1. InGaSc2N4 (space group P3m1), Sn substituting for Ga, 1 in 4: PBEsol (remark: doubtful) substitutional energy 1.48 eV
2. W4Se5Te3 (space group P3m1), Sb substituting for Te (site 2 of 3), 1 in 9: LDA (remark: doubtful: it includes the strain energy of another functional's geometry) substitutional energy 1.20 eV
3. low-temperature Li3AsO4, N(O) (site 3 of 3), 1-in-16 replacement: r2SCAN substitutional energy 5.24 eV
4. Ga3InTe4 (space group P3m1, No. 156), Cd(In), 1-in-4 replacement: PET-MAD-S 1.6 (machine-learned potential) (remark: doubtful: it includes the strain energy of another functional's geometry) substitutional energy 0.61 eV
5. Ge5Si9 (space group R3m, No. 160), Sn(Ge) (site 4 of 5), 1-in-15 replacement: r2SCAN substitutional energy 0.57 eV
6. β-Si3N4 (space group P63/m), O substituting for N (site 1 of 2), 1 in 16: PBEsol substitutional energy 1.13 eV
7. MoWSSe3 (space group P3m1, No. 156), As(Se) (site 3 of 3), doped at 1 in 12, biaxially strained by -2% in the (0001) plane: PBE (remark: doubtful: it includes the strain energy of another functional's geometry) substitutional energy 1.59 eV
8. YB2C2 (space group P4/mbm), Sc substituting for Y, 1 in 8: PET-OMAD-S (machine-learned potential) substitutional energy 0.59 eV
9. Zn4BeSeTe4 (space group Cm, No. 8), Al(Zn) (site 4 of 4), 1-in-12 replacement: PBEsol substitutional energy 1.31 eV
10. AlIn2As3 (space group I-4m2, No. 119), Si(As) (next to 2 Al and 2 In), 1-in-15 replacement: r2SCAN substitutional energy 2.11 eV
11. Ta3CN2 (space group R32, No. 155), Ti(Ta), 1-in-12 replacement: r2SCAN+SOC (remark: doubtful: it includes the strain energy of another functional's geometry) substitutional energy -0.09 eV
12. Sc3B5As8 (space group Pm, No. 6), C(As) (site 8 of 8), 1-in-16 replacement: r2SCAN (remark: doubtful: it includes the strain energy of another functional's geometry) substitutional energy 1.99 eV